Calculated properties

crystal	space group	case	method	remark	result	experiment
(1 0 0)-oriented InAl$_{2}$NP$_{2}$ surface	Imm2	5.6 Å film	vdW-DF2	-	electron affinity χ 4.4 eV	-
RbTaP2O8	C2/m	neutral O vacancy (site 1 of 3), 36-atom cell	DFT (PBEsol)	-	theoretical widest band gap in the vicinity of the Fermi level 2.771 eV; theoretical HOMO-LUMO energy gap ΔE$_{HL}$ 2.771 eV	-
LiBa$_{2}$ReN$_{4}$	P2$_{1}$/m	tungsten atom occupying a rhenium lattice site (W$_\text{Re}$), 25% W	HISS	-	theoretical HOMO-LUMO energy gap ΔE$_{HL}$ 1.869 eV; net spin magnetic moment per cell 1 Bohr magnetons; max. atomic spin moment m$_{s}$ 0.602 Bohr magnetons	-
Ta2Al3	Fdd2	-	BEEF-vdW	doubtful: it includes the strain energy of another functional's geometry	heat of formation -0.2 eV per atom	Ta2Al3 (phase not stated): formation enthalpy -94.6 kJ/mol (298 K, Knudsen effusion mass spectrometry)
sodium hexafluorozirconate (Na$_{2}$ZrF$_{6}$)	P$\bar{3}$1m	neutral oxygen interstitial defect (O$_\text{i}$), 27-atom cell, from the pure elements	DFT (PBEsol)	-	ΔE$_{f}$ 2.7 eV	-
BaLaCuS$_{2}$Se	Cmcm	-	DFT (PBEsol)	-	theoretical widest band gap in the vicinity of the Fermi level 1.178 eV; theoretical HOMO-LUMO energy gap ΔE$_{HL}$ 1.178 eV	-
(0 0 1)-oriented ScPtIn$_{2}$ surface	Cmcm	3.8 Å film	DFT (PBEsol)	-	E$_{surf}$ 1.4 J/m²	-
YScIn$_{2}$N$_{4}$	P2$_{1}$/m	neutral native yttrium interstitial (Y$_\text{i}$), 32-atom cell	DFT (r2SCAN)	-	maximum change in position of a host atom 2.739 Å	-
Y$_{2}$RuFeSi$_{2}$	P$\bar{4}$m2	gallium atom occupying a silicon lattice site (Ga$_\text{Si}$), 1 in 8	TM	doubtful: it includes the strain energy of another functional's geometry	ΔE$_{sub}$ 1.1 eV	-
IrPt$_{7}$	Fm$\bar{3}$m	neutral platinum vacancy (V$_\text{Pt}$) (next to 2 Ir and 10 Pt), 32-atom cell	DFT (PBEsol)	-	density of states within about 0.4 eV of the Fermi energy 1.426 states/eV per atom	-
lanthanum diantimonide (LaSb$_{2}$)	P4/nmm	(1 0 0)-oriented surface, 9.0 Å film	N12	-	WF 2.7 eV	-
(10$\bar{1}$0)-oriented TiTaAl surface	P6$_{3}$/mmc	15.8 Å film	DFT-LDA	-	density of states within about 0.2 eV of the Fermi energy 0.701 states/eV per atom	-